La3MgZn (space group Cmcm) by r2SCAN -> mean Bader charge (La) 0.60 e, mean Bader charge (Mg) -0.46 e, mean Bader charge (Zn) -1.34 e
tetragonal Ga2RhTi3 (space group P4/mmm, tetragonal) by r2SCAN -> mean Bader charge (Ti) 1.14 e, mean Bader charge (Rh) -1.44 e, mean Bader charge (Ga) -0.99 e
monoclinic Ga2Sr8Ge (space group C2/m, monoclinic) by r2SCAN -> mean Bader charge (Sr) 1.06 e, mean Bader charge (Ga) -2.83 e, mean Bader charge (Ge) -2.82 e
cubic NiRb2Br6 (space group Fm-3m, cubic) by r2SCAN+U+rVV10 -> mean Bader charge (Rb) 0.85 e, mean Bader charge (Ni) 0.92 e, mean Bader charge (Br) -0.44 e
orthorhombic Na3Am2B3O9 (space group Amm2, orthorhombic) by r2SCAN -> mean Bader charge (Na) 0.89 e, mean Bader charge (Am) 2.15 e, mean Bader charge (B) 2.39 e, mean Bader charge (O) -1.57 e
matlockite-type CeOBr by r2SCAN+rVV10 -> mean Bader charge (Ce) 2.07 e, mean Bader charge (O) -1.33 e, mean Bader charge (Br) -0.74 e
cubic Pa4Li3KO12 (space group Im-3, cubic) by r2SCAN -> mean Bader charge (K) 0.82 e, mean Bader charge (Li) 0.92 e, mean Bader charge (Pa) 2.96 e, mean Bader charge (O) -1.29 e
K2MnSnTe4 (space group I-42m) by r2SCAN+rVV10 -> mean Bader charge (K) 0.80 e, mean Bader charge (Mn) 0.97 e, mean Bader charge (Sn) 0.79 e, mean Bader charge (Te) -0.84 e